## L12 GeNi$_3$, Zn dopant on a Ge site, on 1 of 8 sublattice sites
BEEF-vdW results
N(E) within ~0.4 eV of E$_F$: 0.940 states/eV per atom

## Ru$_4$V$_3$Zn(11-20) in R-3m, 8.4-Å-thick slab
WC results
remark: doubtful: it includes the strain energy of another functional's geometry
γ$_{surf}$: 2.92 J m-2

## AsGa$_2$In$_3$Sb$_4$ in Imm2
PBEsol results
bulk modulus B$_0$: 48 GPa

## ordered Hf$_{0.5}$Zr$_{2.5}$C$_2$(100) in C2/m, 20.8-Å-thick slab
r2SCAN results
workfunction: 3.05 eV

## Ba$_5$O$_8$SrZr in Immm
r2SCAN results
effective mass of electrons: 0.67 m₀

## tetragonal silver tantalate(101), 6.4-Å-thick slab
PBEsol results
ionization energy: 6.24 eV

## GeY in C2/c, neutral C in an interstitial position, 32-atom cell, Ge-rich growth conditions
HSE06 results
remark: doubtful: it includes the strain energy of another functional's geometry
formation energy: 2.00 eV

## Ca3ZnO4 in Cmmm, neutral Zn vacancy, 32-atom cell
DD-RSH-CAM results
calculated maximum gap around the Fermi energy: 2.929 eV
cell spin magnetic moment: 2 μB
largest atomic spin magnetic moment: 0.470 μB

## Al$_2$Au$_4$BaSn$_2$Sr in Imma
SOGGA11 results
atomic volume: 24.3 Å³ per atom

## C$_2$N$_5$Zr$_7$ in P-1, neutral N-on-C antisite, 28-atom supercell
LDA results
N(E) within ~0.4 eV of E$_F$: 0.301 states/eV per atom

## CrFeGaMn in F-43m, Cu dopant on a Mn site, on 1 of 8 sublattice sites
PBEsol results
N(E) within ~0.4 eV of E$_F$: 0.997 states/eV per atom

## HfNbSnTi(110) in P4mm, 7.4-Å-thick slab
HSE06 results
workfunction: 4.39 eV

## CaWO4 in I41/a, (101) surface, 4.7 Å film
HISS results
remark: doubtful: it includes the strain energy of another functional's geometry
γ$_{surf}$: 0.47 J m-2

## Al$_3$Ga$_3$N$_5$P in Cm, O dopant on a N site (site 1 of 5), on 1 of 15 sublattice sites
mBEEF results
remark: doubtful: it includes the strain energy of another functional's geometry
energy of substitution: -0.86 eV

## Ag$_{12}$SnZn$_3$ in P4/mmm
PBEsol results
N(E) within ~0.4 eV of E$_F$: 0.281 states/eV per atom

## Mn3Cu4Ge2, (10-10) film, about 12 Å thick (on the ordered crystal's own axes), with Pd for the outermost Cu
r2SCAN results
net magnetization: 1.26 Bohr magnetons per atom

## MoS$_8$Sn$_2$W in P3m1, neutral S-on-Sn antisite (site 1 of 2), 36-atom supercell
HSE06+D3(BJ) results
calculated maximum gap around the Fermi energy: 0.208 eV
calculated E$_{gap}$ (HOMO-LUMO): 0.208 eV

## AgCsKSb in P2$_1$/m, neutral Sb vacancy defect, 32-atom supercell
CAM-B3LYP results
remark: doubtful
calculated maximum gap around the Fermi energy: 2.142 eV
calculated E$_{gap}$ (HOMO-LUMO): 2.142 eV
cell spin magnetic moment: 1 μB

## AsGa$_2$In$_2$P$_3$(11-20) in P3m1, 10.1-Å-thick slab
mBEEF results
remark: doubtful: it includes the strain energy of another functional's geometry
γ$_{surf}$: 0.49 J m-2

## MnPt$_2$Ta in I4/mmm
HSE03 results
N(E) within ~0.2 eV of E$_F$: 0.442 states/eV per atom
spin polarisation of the electronic states near the Fermi level: -44.73 %
largest atomic spin magnetic moment: 3.895 μB

## Cu$_4$NiRh(110) in P4/mmm, 3.6-Å-thick slab
LDA results
γ$_{surf}$: 2.62 J m-2

## CdCl$_6$Na$_2$Sn in R3, Se dopant on a Cl site (site 1 of 2), on 1 of 24 sublattice sites
HSE06 results
calculated maximum gap around the Fermi energy: 1.526 eV
calculated E$_{gap}$ (HOMO-LUMO): 1.081 eV
cell spin magnetic moment: 1 μB
largest atomic spin magnetic moment: 0.275 μB

## tantala in Cmcm, neutral Ta vacancy defect, 42-atom cell, O-rich growth conditions
SCAN+rVV10 results
remark: doubtful: it includes the strain energy of another functional's geometry
formation energy: 4.67 eV

## Bi$_2$GeSe$_5$Sn in Cm
PET-OMAD-S (machine-learned potential) results
lowest zone-center optical phonon frequency (negative if imaginary): -72.96 cm⁻¹